Calculated properties

When ordered In$_{0.5}$Ga$_{0.25}$Al$_{0.25}$As$_{0.75}$P$_{0.25}$ (space group Pmm2) is calculated with DFT (PBE), the average distance d$_{avg}$ from P to the 4 nearest atoms is 2.510 Å.